Simulation summary

| Crystal | System | Theory | H–Cl distance inside the group before the recoil kick [Å] | H-Cl distance at its nearest contact with the surface (before the kick) [Å] | net Bader (AIM) charge on the group in the pre-recoil state [e] | QTAIM charge of the kicked H atom prior to the kick [e] |
|---|---|---|---|---|---|---|
| SiO2(0001) (α-quartz) with 9.7 geminal silanols/nm², post-modified with 4.2 HCl/nm² | recoil ejection of HCl from the surface, kick along the outward normal to the group HCl as a whole, which has no covalent bonds to the surface and whose H lies 0.93 Å below the highest atom, 1.44 nm² cell at 0 K | DFT (r2SCAN) | 1.31 | 2.08 | -0.05 | 0.40 |